First-principles data

Compound & Symmetry & System & Method & Remark & Enthalpy relative to the Fm-3m structure [meV/atom] \\
\hline
In2Cu & P4/mmm & at 20 GPa & MACE-MPA-0 (machine-learned potential) & - & 150.9 \\
Pb2ZrSnO6 & R3m, rhombohedral & at 7.5 GPa & revPBE & doubtful: it includes the strain energy of another functional's geometry & -9.32 \\